First-principles data

## rhombohedral Fe₃V₄LiO₁₂ [R-3]
DFT-r2SCAN results
calculated gap between filled and empty bands at the mesh's k-points, which can be wider than the band gap (0 if under 0.1 eV): 0.00 eV

## monoclinic Fe₂Ho₇Mg₃ [Cm]
DFT-PBE results
remark: 4f levels left out
calculated gap between filled and empty bands at the mesh's k-points, which can be wider than the band gap (0 if under 0.1 eV): 0.00 eV

## V2Ga4O9 [Pbam]
PBE+U results
calculated gap between filled and empty bands at the mesh's k-points, which can be wider than the band gap (0 if under 0.1 eV): 1.55 eV

## rhombohedral Ga₂Cr₁₅Nd₂ [R-3m]
DFT-PBE results
remark: 4f levels left out
calculated gap between filled and empty bands at the mesh's k-points, which can be wider than the band gap (0 if under 0.1 eV): 0.00 eV

## Ba2Mn3Ge [Pmc21]
DFT-PBE results
calculated gap between filled and empty bands at the mesh's k-points, which can be wider than the band gap (0 if under 0.1 eV): 0.00 eV

## hexagonal Fe₂Ni₃GeO₈ [P6₃mc]
PBE+U results
calculated gap between filled and empty bands at the mesh's k-points, which can be wider than the band gap (0 if under 0.1 eV): 2.02 eV

## rhombohedral Co₉MgCa₂ [R3m]
DFT-PBE results
calculated gap between filled and empty bands at the mesh's k-points, which can be wider than the band gap (0 if under 0.1 eV): 0.00 eV

## monoclinic MoCr₆Sr₄O₁₆ [C2]
DFT-r2SCAN results
calculated gap between filled and empty bands at the mesh's k-points, which can be wider than the band gap (0 if under 0.1 eV): 0.60 eV

## tetragonal Zn₂Ni₄Na₂O₇ [P4₂nm]
PBE+U results
calculated gap between filled and empty bands at the mesh's k-points, which can be wider than the band gap (0 if under 0.1 eV): 1.02 eV

## orthorhombic FeCdNa₂F₇ [Imma]
DFT-r2SCAN results
calculated gap between filled and empty bands at the mesh's k-points, which can be wider than the band gap (0 if under 0.1 eV): 2.51 eV

## ScCrB4 [Pbam]
DFT-PBE results
calculated gap between filled and empty bands at the mesh's k-points, which can be wider than the band gap (0 if under 0.1 eV): 0.00 eV

## Fe2CoB [I-4]
DFT-PBE results
calculated gap between filled and empty bands at the mesh's k-points, which can be wider than the band gap (0 if under 0.1 eV): 0.00 eV